First-principles data

With MACE-MPA-0 (machine-learned potential), we obtain for PtPd3SiGe3 (Pm) a bulk modulus of 124 GPa.